Calculated properties

Within DFT-r2SCAN, an H atom (of a hydroxyl; nearest O at 0.967 and 2.25 Å; its O has Ga at 1.89 Å (which has 4 O), Ga at 2.10 Å (6 O)) at interstitial H (charge -1; as a hydroxyl; nearest metals Ga at 2.4 Å, Ga at 2.5 Å, Ga at 2.8 Å, Ga at 3.0 Å and Ga at 3.2 Å) in amorphous gallium zinc oxide with an atomic Ga:Zn ratio of 5:1 (remark: such values missed their lab check, which had only other elements; a learned potential made the glass; metals trap two of the electrons; includes a lasting rearrangement of the glass) is found to have a ²H quadrupolar coupling constant (C_Q) of 0.294 MHz and an asymmetry parameter of the nuclear quadrupole interaction of 0.08.

Within LAK on r2SCAN geometries, an H atom (neighbours Ga at 1.61 Å (which has 4 O), In at 2.14 Å (4 O); nearest O at 2.45 and 2.47 Å) at an O vacancy holding one H (charge -1; as H on metal; the missing O was bonded to 1 In, 2 Ga and 1 Zn; nearest metals In at 1.6 Å, Ga at 2.0 Å, Ga at 2.1 Å, Zn at 2.7 Å and Ga at 3.5 Å) in amorphous 2:3:1 indium-gallium-zinc oxide (remark: such values missed their lab check, which had only other elements; a learned potential made the glass; it may ionize in a larger cell; metals trap two of the electrons, and in HSE06 such forms are almost never as stable as charge +1) is found to have a ²H quadrupolar coupling constant (C_Q) of 0.074 MHz and an asymmetry parameter of the nuclear quadrupole interaction of 0.09.

Within LAK on r2SCAN geometries, an H atom (of a hydroxyl; nearest O at 0.986 and 1.86 Å; its O has Ga at 1.87 Å (which has 4 O), Ga at 1.96 Å (5 O)) at interstitial H (charge -1; as a hydroxyl; nearest metals Ga at 2.5 Å, Ga at 2.5 Å, Ga at 2.7 Å, Ga at 2.9 Å and Ga at 3.1 Å) in Ga2O3 with an amorphous structure (remark: such values missed their lab check, which had only other elements; a learned potential made the glass; metals trap two of the electrons) is found to have a ²H quadrupolar coupling constant (C_Q) of 0.224 MHz and an asymmetry parameter of the nuclear quadrupole interaction of 0.11.

An H atom (neighbours Zn at 1.64 Å (which has 3 O), Zn at 1.64 Å (3 O); nearest O at 2.59 and 2.67 Å) at interstitial H (charge -1; as H on metal; nearest metals Zn at 1.6 Å, Zn at 1.6 Å, Ga at 2.7 Å, Ga at 3.0 Å and Ga at 3.4 Å) in amorphous Ga-Zn oxide (Ga:Zn = 1:1) was studied in LAK on r2SCAN geometries (remark: such values missed their lab check, which had only other elements; a learned potential made the glass; usually not the lowest form at this charge; includes a lasting rearrangement of the glass), where its ²H quadrupolar coupling constant (C_Q) equals 0.093 MHz and its asymmetry parameter of the nuclear quadrupole interaction equals 0.20.